First-principles data

We ran DFT-r2SCAN on CsInO₂ (space group R3̄m) and found that its volume is 17.1 Å³/atom.